DFT results

We ran mBEEF on IrPb2 in Fm-3m and found that its optical reflectance for 589 nm light is 66.56 %, its refractive index n (λ = 589 nm) is 2.994, its k at 589 nm is 4.456, its refractive index n (λ = 193 nm) is 1.358 and its k at 193 nm is 2.167.
We ran PBEsol on AlGaInN4Sc in P1 ((2+2) SL) and found that its optical reflectance for 589 nm light is 22.33 %, its refractive index n (λ = 589 nm) is 2.792, its k at 589 nm is 0.021, its refractive index n (λ = 193 nm) is 2.161 and its k at 193 nm is 1.798.
We ran PBEsol on TaCo4Cu in F-43m and found that its optical reflectance for 589 nm light is 59.62 %, its refractive index n (λ = 589 nm) is 3.048 and its refractive index n (λ = 193 nm) is 1.044.
When cubic O3SrTi is calculated with PBEsol (remark: doubtful: two programs disagree under PBEsol), the optical reflectance for 589 nm light is 21.79 % and the k at 193 nm is 0.660.
When O2Ti-II in Pbcn is calculated with r2SCAN (remark: doubtful: two programs disagree under PBEsol), the optical reflectance for 589 nm light is 22.41 % and the k at 193 nm is 1.180.
We ran evGW@r2SCAN on ordered Mg0.75Zn0.25S in P-43m and found that its optical reflectance for 589 nm light is 10.84 %, its refractive index n (λ = 589 nm) is 1.981, its k at 589 nm is 0.000, its refractive index n (λ = 193 nm) is 2.684 and its k at 193 nm is 0.300.
When Co4CuW in F-43m is calculated with v2-sregTM, the optical reflectance for 589 nm light is 65.52 %, the refractive index n (λ = 589 nm) is 3.328, the k at 589 nm is 4.458, the refractive index n (λ = 193 nm) is 1.066 and the k at 193 nm is 2.431.
When Cd2Ti4SiC in P2/c (2 + 2 superlattice) is calculated with PBEsol, the optical reflectance for 589 nm light is 48.91 %, the refractive index n (λ = 589 nm) is 2.994, the k at 589 nm is 2.737, the refractive index n (λ = 193 nm) is 1.111 and the k at 193 nm is 2.191.
We ran TPSS on SiTi3 in Pmmn and found that its optical reflectance for 589 nm light is 56.59 %, its refractive index n (λ = 589 nm) is 3.534, its k at 589 nm is 3.465, its refractive index n (λ = 193 nm) is 1.662 and its k at 193 nm is 2.344.
We ran TPSS on AgAs2CuO2Th2 in P-4m2 and found that its optical reflectance for 589 nm light is 46.37 %, its refractive index n (λ = 589 nm) is 4.394, its k at 589 nm is 1.918, its refractive index n (λ = 193 nm) is 2.208 and its k at 193 nm is 1.704.
We ran PBEsol on Mn3RhZr4 in P4/mmm and found that its optical reflectance for 589 nm light is 57.88 %, its refractive index n (λ = 193 nm) is 0.940 and its k at 193 nm is 2.722.
When TaTiW2 in P4/mmm ((1+1) SL) is calculated with r2SCAN, the optical reflectance for 589 nm light is 47.04 %, the refractive index n (λ = 193 nm) is 1.151 and the k at 193 nm is 3.131.